Computed values

monoclinic Y3BiOF10 (Pm) by r2SCAN meta-GGA → density 5.82 g/cm³, cohesive energy 5.62 eV/atom
Y8Ir13Cu3 (R-3m) by r2SCAN meta-GGA → density 13.44 g/cm³, energy above competing phases 33 meV/atom, cohesive energy 6.47 eV/atom, states at Fermi level 0.66 per eV per atom
triclinic Tl2Ba2Mg11Sb2F34 (P-1), temperature: 300 by Boltzmann equation in r²SCAN → mean lattice thermal conductivity at 300 K by the Boltzmann equation in r2SCAN 1.32 W/(m K), lattice thermal conductivity in its worst direction at 300 K by the Boltzmann equation in r2SCAN 1.17 W/(m K), ratio of the best direction's lattice thermal conductivity to the worst's at 300 K by the Boltzmann equation in r2SCAN 1.22, mean width of the phonons, as a share of their frequency, in r2SCAN at 300 K 4.0 %, share of the lattice thermal conductivity that is tunnelling between modes at 300 K by the Boltzmann equation in r2SCAN 54.88 %
rhombohedral V4C3 (R-3m) by phonons alone in PBEsol, at 300 K → mean free path of electrons at 300 K 5.7 nm
eta-aluminium trifluoride, temperature: 300 by r2SCAN meta-GGA → lattice thermal conductivity along c at 300 K by the Boltzmann equation in r2SCAN 13.98 W/(m K); vs expt.: AlF3 (phase not stated): thermal conductivity = 0.31 W/(m K) (cross-plane, 0.194-0.544 um film on sapphire)
orthorhombic ordered Zr0.25Ti0.75O2 (C222) by HSE06 hybrid DFT → calculated least direct gap 3.85 eV, calculated band gap with spin-orbit coupling 3.85 eV, density 4.18 g/cm³, energy above competing phases 26 meV/atom
cubic La4Si3 (I-43d) by r2SCAN meta-GGA → density 5.21 g/cm³, energy above competing phases -16 meV/atom, cohesive energy 5.01 eV/atom, states at Fermi level 0.03 per eV per atom
Li2CuSb (F-43m) by r2SCAN meta-GGA → calculated band gap 0.76 eV